Simulation summary

compound & space group & case & theory & remark & result \\
\hline
the first transition state in the aqueous cleavage of the Si-O bond of SiF3-OGa(OH)2(H2O) (a cluster model of a silicate of Ga) by HF with H3O⁺ & - & 3 further explicit waters, etchant at 1 mol/L, its parts already together, associative path; at this point: Si-F forms & B3LYP-D4/C-PCM & - & Si-O distance (bond to the leaving group) 1.575 Å; magnitude of the imaginary frequency 154 cm-1; Si-F distance (forming bond) 2.278 Å; angle between the forming bond and the bond to the leaving group 87 degrees \\
Nb$_4$N$_3$ & No. 139 & Zr$_{Nb}$ defect, most stable of the symmetry-inequivalent sites, chemical-potential limits from the pure elements or the onset of spontaneous vacancies, other compounds neglected & optB86b-vdW on r2SCAN geometries & not checked against measurements & solution energy (Nb-rich, Zr from bulk Zr) -1.11 eV; solution energy (N-rich, Zr from bulk Zr) -3.12 eV \\
a-In–Ga–Zn–O with cation ratio In:Ga:Zn = 2:1:2 & - & Zn atom (bonded to 5 O; 3.24 Å from the defect) at an O vacancy (charge 0; the missing O was bonded to 2 In, 1 Ga and 1 Zn; nearest metals Zn at 1.5 Å, Ga at 1.6 Å, In at 2.7 Å, In at 2.7 Å and Zn at 3.2 Å) & DFT-r2SCAN & not checked against measurements; a learned potential made the glass; with the core hole its sign may differ & initial-state Zn 1s binding-energy shift (relative to its element's mean in the defect-free film) -0.36 eV; initial-state Zn 1s binding-energy shift (relative to the same atom without the defect) -0.07 eV \\
Zr-O bond breaking by HF(aq) in ZrO$_2$ modeled as a Zr(OH)$_3$-OZr(OH)$_3$ cluster & - & 1 more explicit water molecule(s), etchant 1 M, mechanism in which the metal first takes up the new group & LC-ωPBE-D3(BJ)/SMD//B3LYP-D4 & this method missed its lab check; rough, as its top isn't a saddle; the metal has fewer neighbors than in many solids, so may react far more easily than its film; the metal may hold too few waters; ωB97M-V's barriers on metals are below measured ones; forms with a further bridge, which can be much lower, were left out & Gibbs energy barrier at 25 °C (largest rise from the reactants or any minimum reached first) 52.0 kJ/mol; log10 of the Eyring rate per bond in s⁻¹ (25 °C, 1 mol/L of etchant) 3.7 \\
(111) face of silicon whose topmost atoms each carry a single chlorine atom & - & surface Si atom (bonded to 3 Si, and to F of the adsorbate; 2.1 Å below the adsorbate-free surface's top heavy atom) beside reacted ClF3 (split into Cl (on Si), 2 × F (on Si) and Cl2FSi (with Cl2Si from the slab, with no bond to the surface)), coverage 0.87 × 10¹⁴ cm⁻² & HSE06 ΔSCF on r2SCAN+rVV10 geometries & other products may be lower & core-level Si 2p3/2 binding energy (from the vacuum level of the adsorbate-free surface, calibrated to one measured line) 106.11 eV; core-level Si 2p3/2 binding-energy shift (relative to the substrate's own line) 0.88 eV \\
the reaction SiH3CH3* → CH3* + SiH3* on Si-terminated tetragonal MoSi2(112) precovered with 2.4 (CH3)3CN per nm² & - & 1.65 nm² cell & harmonic transition-state theory on RPBE//rev-vdW-DF2 & a structure isn't fully relaxed; the barrier may be too low, as DFT didn't follow the whole path & log10 of the backward rate constant in s⁻¹ (300 °C, per site at unit coverages) -0.8; log10 of the reaction probability per collision from the gas (300 °C, if the layer doesn't block it) -22.9 \\
a-In–Ga–Zn–O with cation ratio In:Ga:Zn = 5:1:3 & - & In atom (bonded to 5 O at 2.06 to 2.20 Å), pristine, quenched model 5 & DFT-r2SCAN & such values missed their lab check, which had only other elements; a learned potential made the glass & quadrupole coupling C_Q of ¹¹⁵In 300 MHz; field-gradient asymmetry η 0.74 \\
a-Ga-Zn-O (cation ratio Ga:Zn = 2:1) & - & H atom (of a hydroxyl; nearest O at 0.969 and 2.46 Å; its O has Ga at 1.87 Å (which has 4 O), Ga at 1.96 Å (3 O)) at an O vacancy holding two H (charge +2; as one H on metal and a hydroxyl; the missing O was bonded to 2 Ga and 1 Zn; nearest metals Ga at 1.8 Å, Ga at 1.9 Å, Zn at 3.2 Å, Ga at 3.4 Å and Ga at 3.5 Å) & HSE06 on r2SCAN geometries & such values missed their lab check, which had only other elements; a learned potential made the glass & quadrupole coupling C_Q of ²H 0.289 MHz; field-gradient asymmetry η 0.07 \\
aminated m-HfO$_2$(001) with 3.8 bridging NH$_2$/nm² and 3.8 bridging OH/nm² & - & O atom (bonded to C, and to Hf of the surface; accepting an H bond from O) of intact adsorbed acetylacetone (enol), coverage 0.95 × 10¹⁴ cm⁻² & HSE06 ΔSCF on r2SCAN+rVV10 geometries & not checked against measurements; the surface is metastable, as it has a lower form; at best metastable, as a reacted form is lower & core-level O 1s binding-energy shift (relative to O bonded to C in gaseous Hacac) -0.34 eV \\
the reaction Zn(acac)* → Zn* + acac* on Pt(111) & - & acac: acetylacetonate & RPBE//rev-vdW-DF2 & this method puts whole depositions too far uphill & reaction energy (each species adsorbed separately) 1.06 eV \\
grain boundary diffusion of C along the Σ5 (310)[001] symmetric tilt grain boundary in fcc Ir & - & - & RPBE & the same calculation in r2SCAN missed its lab check & energy of the substitutional C above the most stable state of C there 1.04 eV; energy of the interstitial C above the most stable state of C there 0.00 eV \\
hexagonal La$_2$O$_3$ & - & Y$_{La}$–Y$_{La}$ complex, charge -1, spin 1/2, about C1 symmetry, nucleus: Y with 7 O at 2.23 to 2.78 Å, part of the defect, 7.2 Å from the atom with the most spin & r2SCAN on HSE06 geometries & the defect's images may have set the spin's place & net spin on the atom (in its Voronoi cell) 0.002 electrons \\
otherwise H-covered 4H-SiC(11-20) & - & reaction CH3* + H* → CH2* + H2(g) (elimination from an adsorbed fragment; the group's H leaves with the other site's H) at two bonded surface atoms (Si-CH3 and C-H), 1.07 nm² cell & HSE06-D3(BJ)//r2SCAN+rVV10 & not checked against measurements & activation barrier 4.67 eV \\
2H-AlN & - & Sb$_{N}$ defect, charge +1, spin 1/2, about C3v symmetry, nucleus: N with 4 Al at 1.87 to 1.92 Å, 3.29 Å from the atom with the most spin, mean of 3 alike & r2SCAN on HSE06 geometries & - & quadrupole coupling eQVzz/h of ¹⁴N 0.43 MHz; net spin on the atom (in its Voronoi cell) 0.042 electrons \\
Ta$_2$C & No. 164 & V_C–B complex, boron with 6 Ta in its first coordination shell & DFT-r2SCAN & - & shortest B-Ta distance 2.22 Å; distance of B from the nearest ideal C site (a vacated one) 0.00 Å \\
freestanding (010)-oriented monoclinic ZrO$_2$ (P21/c) thin film with a thickness of 5 cation layers & - & clean surface & LDA on r2SCAN+rVV10 geometries & not checked against measurements & surface energy (mean of both faces) 1.58 J/m²; energy relative to the bulk monoclinic (P21/c) phase 529.4 meV per cation; magnitude of the difference between its faces' vacuum levels 0.00 eV \\
V_O defect in amorphous In-Ga-Zn oxide, In/Ga/Zn = 3/1/1 & - & simulation cell of 168 atoms, sample ID 7, Fermi level at the conduction band bottom, energies vs. ½O$_2$ & DFT-r2SCAN & a learned potential made the glass; not checked against measurements & formation energy at the most stable site (charge +2) 1.21 eV \\
a-Ga-Zn-O (cation ratio Ga:Zn = 5:1) & - & O atom (bonded to 2 Ga and 1 Zn; 2.70 Å from the defect) at interstitial H (charge -1; as a hydroxyl; nearest metals Zn at 2.5 Å, Ga at 2.5 Å, Ga at 2.6 Å, Ga at 2.6 Å and Ga at 2.8 Å) & LAK on r2SCAN geometries & such values missed their lab check; a learned potential made the glass; metals trap two of the electrons & quadrupole coupling C_Q of ¹⁷O 5.46 MHz \\
wurtzite AlN co-doped with Mg (16.7% of cation sites) and Si (16.7% of cation sites) & - & (0001) epitaxial film, biaxial strain of -3%, alloy modelled by one Al$_{32}$Mg$_8$Si$_8$N$_{48}$ SQS, spatially uniform P reversal passing through hexagonal BN-like layers & HSE06 on r2SCAN+rVV10 geometries & not checked against measurements & switching barrier 643.0 meV per formula unit \\
monoclinic (P21/c) Hf0.5Zr0.5O2 with Sc on 12.5% of the cation sites and Mo on 6.25% of the cation sites & - & stress-free, one quasi-random Hf13Zr13Sc4Mo2O64 cell & r2SCAN+rVV10 & not checked against measurements & Hill bulk modulus 165 GPa; Hill shear modulus 93 GPa \\
the reaction CNH2* → CNH* + H* on Co/Si-terminated CoSi2(110) & - & - & harmonic transition-state theory on rev-vdW-DF2 & this method missed its lab check on barriers & log10 of the forward rate constant in s⁻¹ (200 °C) 3.8; log10 of the forward rate constant in s⁻¹ (300 °C) 5.4; log10 of the forward rate constant in s⁻¹ (400 °C) 6.5; log10 of the backward rate constant in s⁻¹ (300 °C, per site at unit coverages) 4.7 \\
a-In–Ga–Zn–O with cation ratio In:Ga:Zn = 2:3:1 & - & Ga atom (bonded to 5 O; 2.50 Å from the defect) at an O vacancy with one H 6.0 Å away (charge -1; as H on metal; the missing O was bonded to 1 In and 2 Ga; the metals nearest to the vacant site are In at 2.0 Å, Zn at 2.3 Å, Ga at 2.5 Å, Ga at 3.0 Å and In at 3.1 Å) & DFT-r2SCAN & not checked against measurements; a learned potential made the glass; it may ionize in a larger cell; metals trap two of the electrons, and in HSE06 such forms are almost never as stable as charge +1; without the cell's charged background, about 0.2 eV higher per unit of positive charge; with the core hole its sign may differ & initial-state Ga 1s binding-energy shift (relative to its element's mean in the defect-free film) -0.04 eV; initial-state Ga 1s binding-energy shift (relative to the same atom without the defect) -0.16 eV \\
ordered Hf$_{0.5}$Zr$_{0.5}$O$_2$ & No. 7 & H$_{i}$–La$_{Hf}$ complex, polar orthorhombic phase, Hf and Zr in alternate (001) planes, charge -1, spin 1/2, about C1 symmetry, nucleus: Hf with 7 O at 2.07 to 2.20 Å, 3.39 Å from the atom with the most spin & r2SCAN on HSE06 geometries & this charge is never the stable one & net spin on the atom (in its Voronoi cell) 0.044 electrons \\
a single Rh adatom at an A step (with a square microfacet), with Co in every second site of its edge, of Rh(111) & - & - & transition-state theory on r2SCAN+rVV10 with PBEsol's prefactor & this method missed its lab check on barriers; the added element's arrangement is assumed & rate per path of hopping on the terrace (25 °C) 1.7e+10 s⁻¹; rate per path of hopping on the terrace (100 °C) 4.5e+10 s⁻¹ \\